monoclinic SnPb₅SeTe₂S₃ [Pm, monoclinic] | r2SCAN50 (remark: doubtful: it includes the strain energy of another functional's geometry) | mixing energy relative to SnPb₅SeTe₅ and SnPb₅SeS₅ in the Pm structure 33.53 meV/atom